Computed values

Cd$_{2}$BiPSe$_{6}$ (Cmc2$_{1}$) | B3LYP | computed band gap: 1.87 eV
Cs$_{2}$AgBiBr$_{6}$ (Fm-3m), +2.4% biaxial strain parallel to (001) | LDA | computed band gap: 0.91 eV; vs measured: unstrained Cs2AgBiBr6 (double perovskite, Fm-3m): band gap 1.95 eV (single crystal, indirect)